Simulation summary

1. one Li atom on free-standing monolayer 1H-MoSe2 with one Se vacancy in the upper face, where it lands from above: r2SCAN+rVV10 (remark: this method missed its lab check) height above the mid-plane of the sheet 2.35 Å
2. single gas-phase pair of neutral Kr and Ru atoms, lowest electronic state identified: scalar-relativistic r2SCAN (remark: the basis may hold a barely bound electron too tightly) highest occupied orbital eigenvalue ε_H at 0.35 Å -0.24 eV
3. H_i in low-density a-InGaZnO4 (ρ = 5.53 g/cm³), sample #5 (168 atoms), Fermi level at the CBM, relative to ½H2: DD-PBE0 (remark: a learned potential made the glass; the activation energy is too high, to judge by measurements) E_f + E_m (lowest formation energy, long-range migration barrier), q = +1 0.73 eV
4. anatase-type TiO2 with Ge occupying 2 of the Ti sites in 8 formula units, single quasirandom supercell with C2/m symmetry at zero stress, a ≤ b along the ideal anatase axes: r2SCAN+rVV10 (remark: this method missed its lab check) frequency of the a-polarised soft phonon 192 cm⁻¹, soft-mode frequency ω_s in the b direction 210 cm⁻¹, frequency of the c-polarised soft phonon 324 cm⁻¹, fractional soft-mode contribution to ε_ion along a 0.19, relative contribution of the soft mode to the lattice dielectric constant along b 0.13, fractional soft-mode contribution to ε_ion along c 0.12